DFT results

| Formula | Space group | Functional | V/N [A^3/atom] |
|---|---|---|---|
| Pt3Fe5 | Cmmm, no. 65 | PBEsol | 13.0 |